DFT results

When an Si2N• center near the Si₃N₄/Si(001) interface (0.0 Å into the Si from interface 2, total charge +1, reaction: among the atoms of N-H + H in a bond of the channel, a step that breaks Si-H and Si-H and forms Si-Si and N-H) is calculated with r2SCAN (remark: one path at one site in one model; the same calculation in HSE06 missed its lab check), the product-state energy referenced to the neutral dangling bond alone, gaseous H₂ and a hole at the valence band edge of Si is -3.17 eV.